First-principles data

Compound & System & Functional & Remark & Energy of the highest point on the proposed path relative to the adsorbed reactant [eV] \\
\hline
surface reaction MoO$_2$Cl$_2$_ads → MoO$_2$Cl_ads + Cl_ads on Mo(110) with 3.6 × 10¹⁴ cm⁻² of preadsorbed C$_2$H$_5$ & 1.12 nm² cell & optB88-vdW//rev-vdW-DF2 & the same calculation in rev-vdW-DF2 missed its lab check on clean surfaces' barriers; it may split as it lands; no saddle, and the path may rise further & 0.15 \\